Q: What does HSE06 give for wurtzite-structure AlN containing 8.33 at.% strontium and 8.33 at.% silicon relative to total cations (zero external stress, random alloy modelled by one Al₄₀Sr₄Si₄N₄₈ SQS, no domain walls) (remark: not checked against measurements)?
A: The elastic constant C11 is 336 GPa, the elastic constant C12 is 127 GPa, the elastic constant C13 is 110 GPa, the elastic constant C33 is 336 GPa and the elastic constant C44 is 100 GPa.

Task: estimate the optB88-vdW//r²SCAN+rVV10 result for the reaction [CH3O]* + Mo(NtBu)2(NMe2)2 → NMe2* + [CH3O]Mo(NtBu)2(NMe2) (Mo(NtBu)2(NMe2)2 = bis(tert-butylimido)bis(dimethylamido)molybdenum) at a full inhibitor layer of trimethoxy(propyl)silane (bound by Si(nPr)(OMe)3 → SiC5H13O2* + CH3O*; 1.7 per nm²), less one molecule per cell, on bare TiN(100) (1.78 nm² cell) (remark: not checked against measurements; in the adsorbed product the ligand only bridges to the surface).
Answer: reaction energy (from the separated reactants to the adsorbed products) -0.55 eV

Q: What does HSE06 on r²SCAN geometries give for a Ga atom (bonded to 4 O; 2.70 Å from the defect) at interstitial H (charge -1; as a hydroxyl; nearest metals Zn at 2.5 Å, Zn at 2.5 Å, In at 2.6 Å, Ga at 2.7 Å and Ga at 2.9 Å) in low-density non-crystalline InGaZnO₄ (mass density 5.53 g/cm³) (remark: such values missed their lab check; a learned potential made the glass; metals trap two of the electrons, and in HSE06 such forms are almost never as stable as charge +1)?
A: The quadrupole coupling C_Q of ⁷¹Ga is -10.4 MHz.

Q: What does r2SCAN give for interstitial Cd in a-SiN:H with 20 at.% H (charge state +2, E_F at midgap, averaged over the lowest-energy site of each cell) (remark: not checked against measurements; the glass is a bond-switching model)?
A: The solution energy (against bulk Cd) is 2.61 eV and the solution energy (against a free Cd atom) is 1.54 eV.

Task: estimate the RPBE at r²SCAN's lattice result for substitutional Mg on the Ga site adjacent to substitutional B on the Ga site (MgGa–BGa) in gallium nitride (charge -1, C1 symmetry, local vibrational mode: the highest of 8).
Answer: harmonic wavenumber 808 cm-1

Task: estimate the r²SCAN+rVV10//rev-vdW-DF2 result for Al(N(CH3)2)(CH3)2 adsorbed on Mo(321) (remark: the same calculation in rev-vdW-DF2 missed its lab check; some starts fell apart, so it may be short-lived).
Answer: adsorption energy (negative if bound) -3.43 eV and formation energy (against Al(s), CH4(g), NH3(g) and H2(g)) -0.22 eV

Q: What does r²SCAN+rVV10 give for NiCp2 adsorbed on bare anatase TiO2(101) (associative (non-dissociative) adsorption at 0.86 nm⁻²) (remark: the gap nearly closes, so it's sensitive to the cell and method)?
A: The net Bader charge on the adsorbate is 0.12 e, the vacuum level shift on adsorption is -0.82 eV and the magnitude of the adsorbate's Hirshfeld spin moment is 1.89 μB.

Q: What does transition-state theory on HSE06-D3(BJ)//r²SCAN+rVV10 give for the reaction O-H* + SiHCl3 → O-SiHCl2* + HCl on model SiOCH: methylated a-SiO₂, 2.8 Si-CH₃ nm⁻², 1.4 OH nm⁻² (surface cell area 1.45 nm², p = 10 Pa) (remark: not checked against measurements; one patch of a glass that a learned potential made; the slab may have a lower form)?
A: The Arrhenius activation energy of desorption of the gaseous product (250 °C) is 0.18 eV and the log10 of the rate constant of desorption of the gaseous product in s⁻¹ (250 °C) is 12.3.

Task: estimate the r²SCAN+rVV10 result for antipolar orthorhombic (Pbca) ZrO2 with Si on 6.25% of the cation sites (clamped to the polar phase's (111) plane at -1% biaxial strain, in its own lowest orientation, one quasi-random Zr30Si2O64 cell) (remark: not checked against measurements).
Answer: shortest edge of the pseudocubic cell 5.015 Å, middle edge of the pseudocubic cell 5.053 Å and longest edge of the pseudocubic cell 5.221 Å

Task: estimate the r²SCAN+rVV10 result for the reaction C2H5* → H* + C2H4(g) (β-hydride elimination; the group's β H atom goes to a surface Si atom that is two bonds from its site) at the two atoms of one dimer (Si-C2H5 and Si-H) on otherwise clean Si(001)-(2×1) surface (2.36 nm² supercell) (remark: not checked against measurements; a state with two lone dangling bonds may have a lower, spin-polarized form).
Answer: activation barrier 1.85 eV, reverse barrier (from the adsorbed products) 0.53 eV and overall barrier (largest rise from any state to a later one, desorption included) 1.88 eV

Q: What does PBEsol give for tetragonal P42/nmc HfO₂ with Be substituting 3.12% of the cation sites and charge-compensating vacancies on 1.56% of the O sites (in-plane cell vectors of the polar phase's (001) plane scaled by -2% biaxial strain, own orientation of lowest energy, one special quasi-random Hf₃₁BeO₆₃ cell) (remark: the same calculation in r2SCAN+rVV10 missed its lab check; the tetragonal cell is distorted, and is tetragonal only on average)?
A: The mean static permittivity (at fixed strain) is 31.9, the static permittivity normal to the film (at fixed strain, with its fourfold axis in the film's plane) is 38.0, the lowest principal static permittivity (at fixed strain) is 19.3, the middle principal static permittivity (at fixed strain) is 35.1 and the highest principal static permittivity (at fixed strain) is 41.3.

Q: What does PBEsol give for aluminum-doped Hf₀.₅Zr₀.₅O₂, monoclinic P21/c polymorph, 12.5% cation-site substitution, 3.12% of O sites vacant as compensation (σ = 0, single SQS configuration, Hf₁₄Zr₁₄Al₄O₆₂) (remark: not checked against measurements)?
A: The mean optical permittivity is 4.92.

Q: What does PBEsol + Landauer transport give for RuAl (CsCl structure) Σ3 (112)[11̄0] STGB containing Cl substituted for Ru (areal solute density 2.29 atoms/nm²) (remark: the same calculation in r2SCAN missed its lab check on pure metals' clean boundaries; may not be converged)?
A: The specific resistance added to the clean boundary's is 0.692 fΩ m², the specific resistance is 1.31 fΩ m², the mean electron reflection probability is 64.2 % and the Landauer conductance per area is 0.4889 ×10¹⁵ S/m².

Task: estimate the r2SCAN result for an H atom (neighbours Ga at 1.79 Å (which has 3 O), Ga at 2.16 Å (4 O); nearest O at 2.32 and 2.51 Å; H at 0.910 Å) at an O vacancy holding two H (charge +1; as H2; the missing O was bonded to 4 Ga; nearest metals Ga at 1.9 Å, Ga at 2.2 Å, Ga at 2.3 Å, Ga at 2.3 Å and Ga at 3.3 Å) in amorphous In-Ga-O with In:Ga = 1:2 (remark: a learned potential made the glass; this form is never the stable one in HSE06).
Answer: net s spin on the atom (in its PAW sphere) 0.030 electrons

Task: estimate the PBEsol on HSE06 geometries result for Mo on Hf's site in monoclinic HfO2 (space group P21/c) (charge -3, spin 1/2, about C1 symmetry, nucleus: Mo with 5 O at 2.04 to 2.27 Å and 1 Hf at 2.74 Å, part of the defect and with the most spin) (remark: not checked against measurements; this charge is never the stable one).
Answer: quadrupole coupling eQVzz/h of ⁹⁵Mo -4.04 MHz

Task: estimate the transition-state theory on r²SCAN+rVV10 result for the reaction [C4H9S]* + MoCl5 → Cl* + [C4H9S]MoCl4 at a full inhibitor layer of butanethiol (bound by BuSH + OH* → C4H9S* + H2O; 3.1 per nm²), less one molecule per cell, on a-Ta₂O₅ (4.7 OH/nm²) (surface cell area 1.27 nm², p = 10 Pa) (remark: not checked against measurements; one patch of a glass that a learned potential made; the slab has a lower form; with estimated vibrations).
Answer: log10 of the prefactor of the reaction from the adsorbed state in s⁻¹ (400 °C) 13.2 and log10 of the reaction probability per collision (400 °C) 0.0

Q: What does rev-vdW-DF2 give for Ta(NH)I₄ on N-terminated ε-TaN(101̄1)?
A: The net Bader charge on the adsorbate is -1.08 e, the work function change on adsorption (one adsorbate per 1.12 nm²) is 0.64 eV and the highest harmonic wavenumber of the adsorbate is 3294 cm-1.

Task: estimate the ωB97M-V//PBE0-D3(BJ) result for the gas-phase reaction TaHF4 → TaF3 + HF (remark: not checked against measurements; the saddle lies below the separated products).
Answer: activation enthalpy at 298 K (one step) 265.1 kJ/mol, Gibbs energy of activation at 298 K and 1 bar (one step) 263 kJ/mol, Gibbs energy of activation at 500 K and 1 bar (one step) 261 kJ/mol and Gibbs energy of activation at 700 K and 1 bar (one step) 260 kJ/mol

Q: What does RPBE//rev-vdW-DF2 give for the reaction WHCp2* → WH(Cp)* + (Cp)* on W(110) (remark: this method puts whole depositions too far uphill)?
A: The reaction energy (each species adsorbed separately) is -0.48 eV.

Task: estimate the ωB97M-V/SMD//B3LYP-D4 with no outer waters and a literature proton hydration energy result for the aqueous hydrolysis step [Al(C₁₀H₁₂N₂O₈)]⁻ + H₂O → [Al(C₁₀H₁₂N₂O₈)(OH)]²⁻ + H⁺ (ligand, in any protonation state: ethylenediaminetetraacetate) (remark: this method missed its lab check; the method's mean absolute error on like measurements is 4.1 log units).
Answer: pKa at 25 °C 11.4 and standard Gibbs energy of reaction at 25 °C 65.1 kJ/mol

Q: What does DLPNO-CCSD(T)/CBS//B3LYP-D4 plus ωB97M-V/SMD solvation with no outer waters give for the complexation equilibrium Au(H₂O)₂⁺ + NH₃ = Au(NH₃)(H₂O)⁺ + H₂O in aqueous medium (remark: the same calculation in ωB97M-V/SMD missed its lab check; the method's mean absolute error on like measurements is 9.5 log units)?
A: The log10 of the binding constant at 25 °C is 16.4.

Task: estimate the r²SCAN+rVV10 result for monoclinic (P21/c) HfO2 with Al on 6.25% of the cation sites and compensating vacancies on 1.56% of the O sites (stress-free, one quasi-random Hf30Al2O63 cell) (remark: not checked against measurements).
Answer: Hill bulk modulus 198 GPa and Hill shear modulus 96 GPa

Q: What does DD-r²SCAN give for a vacancy of O in bixbyite In2O3 (space group Ia-3) (net spin 0 μB at charge +2 and 1 μB at charge +1) (remark: the host also self-traps holes; from an extrapolated curve; such barriers missed their lab check, and real ones can be far lower)?
A: The Marcus capture barrier (hole capture at charge +1) is 2.07 eV.

Q: What does scalar-relativistic ωB97M-V give for the Ba–Bi pair (neutral atoms, isolated) (lowest state identified, atoms colliding head-on, vs. initial relative kinetic energy) (remark: not checked against measurements)?
A: The distance of closest approach (at 300 eV) is 1.071 Å, the distance of closest approach (at 1000 eV) is 0.798 Å and the distance of closest approach (at 3000 eV) is 0.584 Å.

Task: estimate the scalar-relativistic r²SCAN result for the Cr–As pair (neutral atoms, isolated) (lowest-energy state found, ratio of the interatomic potential to the unscreened nuclear repulsion) (remark: not checked against measurements).
Answer: screening function (0.6 Å apart) 0.0375, screening function (0.7 Å apart) 0.0263, screening function (0.8 Å apart) 0.0188, screening function (0.9 Å apart) 0.0132, screening function (1 Å apart) 0.00926 and screening function (1.1 Å apart) 0.00644

Task: estimate the ωB97M-V/SMD//B3LYP-D4 result for the intermediate in the aqueous oxidation of the Si-Ge bond of SiF3-GeH3 (a cluster model of SiGe) by peracetic acid (3 further explicit waters, etchant at 1 mol/L, multistep oxidation; at this point: adduct).
Answer: Si-Ge Wiberg bond order (bond to the leaving group) 0.85, intrinsic atomic orbital charge on the central Si 1.68 e, intrinsic atomic orbital charge on the leaving Ge 0.12 e and Si-O Wiberg bond order (new bond) 0.50

Task: estimate the transition-state theory on optB88-vdW//r²SCAN+rVV10 result for the reaction O-H* + Ru(EtCp)2 → O-Ru(EtCp)* + EtCpH (Ru(EtCp)2 = bis(ethylcyclopentadienyl)ruthenium) at a full inhibitor layer of acetylacetone (enol) (bound by Hacac + OH* → C5H7O2* + H2O; 3.6 per nm²), less one molecule per cell, on a-Al₂O₃ (7.2 OH/nm²) (surface cell area 1.11 nm², p = 10 Pa) (remark: not checked against measurements; an unconfirmed saddle; one patch of a glass that a learned potential made; the separated products may be too high; the slab has a lower form; with estimated vibrations).
Answer: log10 of the net rate per site in s⁻¹, ignoring competing reactions (150 °C) -24.3, log10 of the net rate per site in s⁻¹, ignoring competing reactions (250 °C) -20.0 and log10 of the net rate per site in s⁻¹, ignoring competing reactions (350 °C) -17.2

Q: What does r2SCAN give for O in an interstitial position (Oᵢ) in aluminum nitride (lowest-energy configuration for each charge state) (remark: not checked against measurements)?
A: The lowest principal value of the elastic dipole (positive if it expands the crystal) (charge 0) is 7.1 eV, the middle principal value of the elastic dipole (positive if it expands the crystal) (charge 0) is 11.9 eV and the highest principal value of the elastic dipole (positive if it expands the crystal) (charge 0) is 17.0 eV.

Task: estimate the a collision-limit estimate on ωB97M(2)//PBE0-D3(BJ) with Lindemann falloff result for the gas-phase reaction Al(iPr-amd)(C2H5)2 → Al(C2H5)2 + iPr-amd (iPr-amd: N,N'-diisopropylacetamidinate) (remark: not checked against measurements).
Answer: log10 of an upper bound on the rate constant in s⁻¹ (300 °C, in 100 Pa of N2) -26.0

Task: estimate the scalar-relativistic r²SCAN result for an isolated pair of neutral Ag and Te atoms (lowest electronic state found, spin-unrestricted).
Answer: net number of unpaired spins (2.4 Å apart) 1

Q: What does CCSD(T)//ωB97X-D3(BJ) give for the gas-phase dissociative electron attachment e⁻ + TMDSO → (CH3)2SiHOSi(CH3)2⁻ + H (parent molecule: 1,1,3,3-tetramethyldisiloxane) (remark: not checked against measurements)?
A: The thermochemical threshold energy at 0 K is 2.89 eV.

Task: estimate the PBE0-D3(BJ)//ωB97X-D3(BJ) result for the gas-phase dissociative ionization e⁻ + TaMe2 → TaMe⁺ + CH3 + 2 e⁻ (remark: not checked against measurements).
Answer: thermochemical threshold energy at 0 K 9.83 eV